When [Hf(C6H10NO4)(OH)(H2O)2](aq) (capped trigonal prismatic, singlet, ligand bound by 2 alcohol O, 1 amine N and 1 carboxyl O; ligand, in any protonation state: bicinate) is calculated with B3LYP-D4/C-PCM with 12 explicit outer waters, the mean bond length from Hf to the ligand's alcohol O is 2.080 angstrom, the average Hf–O bond distance for coordinated carboxy groups is 2.175 angstrom, the average Hf–N(amine) bond length is 2.501 angstrom, the average Hf–O(hydroxide) bond length is 2.101 angstrom, the mean Hf–O(aqua) distance is 2.226 angstrom and the H-bond count with outer waters (solute as donor) is 5.